Calculated properties

## GeTeS (P-1)
r²SCAN+rVV10 results
volume: 29.3 Å³/atom

## Mn3SnN (Cmcm), (130) surface
r²SCAN results
work function: 4.15 eV